Computed values

At the r2SCAN-D4/SMD//B3LYP-D4 with no outer waters level, [Hf(OH)6]2- + HF = [HfF(OH)5]2- + H2O (aqueous) (remark: not checked against measurements, and ωB97M-V/SMD's mean absolute error on binding constants is 8.1 log units) shows a base-10 logarithm of the equilibrium constant at 25 °C of 14.2.
According to transition-state theory on optB88-vdW//r2SCAN+rVV10, the reaction N-[C2H6ClSi]* + Ru(EtCp)2 → N-Ru(EtCp)* + [C2H6ClSi]EtCp (Ru(EtCp)2 = bis(ethylcyclopentadienyl)ruthenium) at a full inhibitor layer of dichlorodimethylsilane (bound by SiMe2Cl2 + H* → SiC2H6Cl* + HCl; 2.6 per nm²) on a-Si3N4 slab terminated by NH2 (4.3 nm⁻²) and NH (4.3 nm⁻²) (surface cell area 1.16 nm², p = 10 Pa) (remark: not checked against measurements; from a constrained structure, not a true saddle; its edge-sharing tetrahedra may be unusually reactive; one patch of a glass that a learned potential made; the final products' energy is unknown; the slab has a lower form; with estimated vibrations) has a common logarithm of the net per-site reaction rate in s⁻¹ at 150 °C, competition from other reactions ignored of -62.7, a common logarithm of the net per-site reaction rate in s⁻¹ at 250 °C, competition from other reactions ignored of -51.0 and a common logarithm of the net per-site reaction rate in s⁻¹ at 350 °C, competition from other reactions ignored of -43.0.
At the ωB97M(2)//PBE0-D3(BJ) level, the gas-phase reaction Co(guan)2 → Co(guan) + guan (guan: N,N'-diisopropyl-2-dimethylamidoguanidinato) (remark: not checked against measurements; a ground state's spin is unsure) shows a bond dissociation enthalpy, ΔH_298 of 401.7 kJ mol⁻¹.
At the r2SCAN+rVV10 level, orthorhombic antipolar Hf0.5Zr0.5O2 (space group No. 61, Pbca) containing titanium on 6.25% of its cation sites (lattice-matched to the polar phase's (001) plane under -2% biaxial strain, own minimum-energy orientation, cation disorder from a single Hf15Zr15Ti2O64 SQS) (remark: not checked against measurements) shows an energy relative to the polar orthorhombic Pca2_1 film of -40.3 meV per formula unit.
According to r2SCAN, a Zn atom (bonded to 4 O; 3.90 Å from the defect) at interstitial H (charge -1; as H on metal; nearest metals Zn at 1.7 Å, Ga at 1.7 Å, Ga at 3.1 Å, Ga at 3.4 Å and Zn at 3.5 Å) in amorphous In-Ga-Zn-O (In:Ga:Zn = 2:2:1) (remark: not checked against measurements; a learned potential made the glass; usually not the lowest form at this charge; without the cell's charged background, about 0.2 eV higher per unit of positive charge; with the core hole its sign may differ) has an initial-state Zn 1s core-level binding energy shift relative to the Zn average in the defect-free film of 0.21 eV and a change in the atom's initial-state Zn 1s binding energy on introducing the defect of -0.27 eV.
At the ωB97X-D3(BJ) level, gaseous C2F5I (name: pentafluoroiodoethane) shows a ZPE of 0.727 eV, a lowest harmonic vibrational wavenumber of 67 1/cm and a highest normal-mode frequency (harmonic) of 1349 1/cm.
At the r2SCAN level, D019 Al3Y(0001) under a thin melt-quenched Al2O3 layer (layer areal density 51 atoms/nm², average of 2 samples, 137 Å² in-plane cell) (remark: not checked against measurements; a learned potential made the layer) shows a k∥-conserving fraction of electron reflection of 0.38 and an interband reflection fraction for electrons of 0.44.
According to r2SCAN, the complex formed by F at the O position and N at the O position in ZnO (zinc monoxide) (charge state 0) has a Bader charge of one O atom 3.9 Å from the defect center of -1.27 e, a Bader charge of one O atom 4.3 Å from the defect center of -1.27 e, a Bader charge of one Zn atom 4.5 Å from the defect center of 1.28 e and an average Bader charge of 2 O atoms 4.6 Å from the defect center of -1.27 e.
According to r2SCAN-D4//ωB97X-D3(BJ), gaseous TaCl3(OMe) (name: trichloro(methoxo)tantalum) (remark: not checked against measurements) has a first vertical ionization energy of 7.12 eV, an adiabatic ionization potential of 6.31 eV, an EA_vert of 0.69 eV, an AEA of 1.43 eV and a first VDE of the corresponding monoanion of 2.17 eV.
At the r2SCAN+rVV10 on rescaled rev-vdW-DF2 geometries level, C in place of one Si atom in the top plane of the Si-terminated IrSi(011) surface (axes b < a < c) (remark: the same calculation in rev-vdW-DF2 missed its lab check on pure metals) shows a ΔEf(C_Si) vs. CH4(g) − 2 H2(g) and solid Si of 4.37 eV and a segregation energy E_seg with respect to the same type of site at a depth of 4.5 Å (negative if this site is favoured) of -1.06 eV.
At the ωB97X-D3(BJ) level, gaseous NiHCl⁻ (doublet, anion of: chlorohydridonickel) shows a stockholder (Hirshfeld) charge on Ni of -0.24 e, a stockholder (Hirshfeld) charge on H of -0.24 e, a stockholder (Hirshfeld) charge on Cl of -0.51 e, a Hirshfeld Nα − Nβ for the Ni atom of 1.01, a Hirshfeld Nα − Nβ for the H atom of -0.01 and a Hirshfeld Nα − Nβ for the Cl atom of 0.00.
According to HSE06, trivalent Si center back-bonded to two Si atoms and one O atom near the interface of Si(001)/SiO2/HfO2 (0.5 Å into the Si from interface 4, the lower (001) face of Si against SiO2, total charge 0, reaction: Si-H + NH3 → Si-NH2 + H2) (remark: one path at one site in one model; not checked against measurements) has an energy at the top of the reaction barrier, taking the isolated uncharged passivated site plus NH3 in vacuum as zero of 1.36 eV.
According to r2SCAN, a Zn atom (bonded to 5 O; 3.33 Å from the defect) at interstitial H (charge -1; as H on metal; nearest metals In at 1.9 Å, In at 1.9 Å, In at 2.5 Å, In at 2.8 Å and Zn at 3.3 Å) in amorphous In-Ga-Zn oxide (In:Ga:Zn = 5:1:3) (remark: such values missed their lab check; a learned potential made the glass; usually not the lowest form at this charge) has a ⁶⁷Zn quadrupole coupling constant (C_Q) of -23.1 MHz and an EFG tensor asymmetry of 0.78.
At the r2SCAN with spin–orbit coupling level, B2 PdIn (remark: not checked against measurements) shows a SF, summed over both spins of 33.8 Å⁻², an average Fermi velocity of 11.8 ×10⁵ m/s and a density of states at the Fermi level of 0.308 states/(eV atom).
At the r2SCAN-D4/SMD//B3LYP-D4 level, the aqueous oxidation of the Si-Ge bond of SiH2(OH)-Ge(SiH3)3 (a cluster model of SiGe) by HO2⁻ (3 further explicit waters, etchant at 1 mol/L, multistep oxidation) (remark: this method missed its lab check) shows a reactant-complex free energy at 25 °C, referenced to the free reactants of -17.1 kJ mol⁻¹, a ΔG_TS1 relative to the sum of the isolated reactants (Si–O bond making, T = 25 °C) of 20.4 kJ mol⁻¹, a free energy of the adduct intermediate relative to the isolated reactants at 25 °C of -17.0 kJ mol⁻¹, a ΔG(TS2) vs. separated reactants (Ge–O forming, Si–Ge and O–O breaking, H transfer, 25 °C) of -27.1 kJ mol⁻¹ and a product-complex free energy at 25 °C, referenced to the free reactants of -431.9 kJ mol⁻¹.
At the RPBE + harmonic transition-state theory on rescaled r2SCAN geometries and vibrations level, migration of the F interstitial in TaSi2 (tantalum disilicide) (space group P6_222, No. 180) (slowest diffusion direction, almost isotropic) (remark: not checked against measurements; most of the impurity would be trapped at vacancies, so a measured diffusivity would be lower) shows a log₁₀[D(100 °C)/(m² s⁻¹)] of -13.6, a log₁₀[D(400 °C)/(m² s⁻¹)] of -10.5, a log₁₀[D(800 °C)/(m² s⁻¹)] of -9.1, an activation energy for diffusion from the Arrhenius slope at 400 °C of 0.51 eV and a common logarithm of the diffusion frequency factor D₀ in m²/s at 400 °C of -6.6.
At the scalar-relativistic r2SCAN level, an isolated pair of neutral O and W atoms (lowest electronic state found, spin-unrestricted) shows a S² expectation value at an internuclear distance of 0.2 Å of 0.00, a S² expectation value at an internuclear distance of 0.25 Å of 0.00, a S² expectation value at an internuclear distance of 0.3 Å of 0.00, a S² expectation value at an internuclear distance of 0.35 Å of 0.00, a S² expectation value at an internuclear distance of 0.4 Å of 0.00 and a S² expectation value at an internuclear distance of 0.45 Å of 0.00.
At the HSE06 + transition-state theory with r2SCAN prefactors level, O vacancy in low-density a-InGaZnO4 (density 5.24 g/cm³) (remark: a learned potential made the glass; not checked against measurements) shows a standard deviation across samples of the Arrhenius activation energy of defect diffusion, charge state +2, 100 to 400 °C of 0.25 eV.
According to rev-vdW-DF2, the surface reaction Ni(CO)4_ads → Ni(CO)3_ads + CO_ads at the Ni/Si-terminated (111) surface of NiSi (remark: this method missed its lab check) has an activation energy (Ea) relative to the adsorbed reactant state of 0.22 eV and an ETS − E(gas-phase reactant) of -0.93 eV.
According to r2SCAN+rVV10, P21/c Hf0.5Zr0.5O2 with 18.8% of the cations replaced by Yb, charge-balanced by O vacancies at 4.69% site concentration (σ = 0, single SQS configuration, Hf13Zr13Yb6O61) (remark: not checked against measurements; the polar phase is strongly distorted; the monoclinic phase is strongly distorted) has a ΔE relative to the polar Pca2_1 phase of -12.2 meV per formula unit.
According to a collision-limit estimate on PBE0-D3(BJ) with Lindemann falloff, the gas-phase reaction Rh(C2H4)2(acac) → Rh(C2H4)(acac) + C2H4 (acac: acetylacetonate) (remark: not checked against measurements) has a log10 of an upper bound on the rate constant in s⁻¹ at 300 °C, in 100 Pa of N2 of 3.3.
At the r2SCAN + Landauer transport level, the fcc Cu Σ13 (320)[001] symmetric tilt GB with N at the boundary (interstitial occupancy, solute areal density of 4.34×10¹⁴ cm⁻²) (remark: this method missed its lab check on pure metals' clean boundaries; may not be converged) shows a ΔγGB (specific resistance change from the clean GB) of 0.634 fΩ m², an areal resistance of 0.751 fΩ m², a mean probability of electron backscattering at the interface of 46.7 % and an areal Landauer conductance of 0.6221 ×10¹⁵ S/m².
According to r2SCAN+rVV10, the reaction O-SiPh(OMe)2* + H2O + H2O → O-SiPh(OH)(OMe)* + MeOH + H2O (co-reactant's ligand exchange; following O-H* + SiPh(OMe)3 → O-SiPh(OMe)2* + MeOH; the grafted Si is bonded to one O of the surface) on α-cristobalite SiO2(101) with 4.9 single silanols per nm² (1.63 nm² cell) (remark: not checked against measurements) has a co-adsorption energy of both molecules before reaction, negative if bound of -1.38 eV, a ΔE_rxn from the separated reactants to the separated products of 0.05 eV, a best-site reaction energy including product desorption, from separated reactants to separated products (best of the sites found) of -0.05 eV, a reaction energy from separated reactants to adsorbed products, before desorption of -1.12 eV and a combined desorption energy of both gas-phase products of 1.16 eV.
At the ωB97M(2)//PBE0-D3(BJ) level, the gas-phase reaction Ir(hfac)(cod) → Ir(hfac) + cod (cod: 1,5-cyclooctadiene, hfac: hexafluoroacetylacetonato) (remark: not checked against measurements) shows a bond dissociation enthalpy, ΔH_298 of 517.4 kJ mol⁻¹.